According to r²SCAN, an O atom (bonded to 2 In and 2 Zn; 3.05 Å from the defect) at an O vacancy (charge 0; the missing O was bonded to 3 In and 1 Zn; nearest metals Zn at 1.6 Å, In at 2.0 Å, In at 2.0 Å, In at 2.9 Å and In at 3.1 Å) in amorphous indium-zinc oxide (1:1 In:Zn) (remark: not checked against measurements; a learned potential made the glass; with the core hole its sign may differ) has an O 1s XPS binding energy shift (initial-state approximation) referenced to the mean of all O sites in the defect-free film of 0.24 eV and a defect-induced initial-state shift in the O 1s binding energy of the same atom of 0.15 eV.